Calculated properties

## ordered TiTa₀.₅Nb₀.₅Mo₂ [P2₁/m], superlattice with 2/2 periodicity
DFT-PBE results
cell volume per atom: 16.4 Å3/atom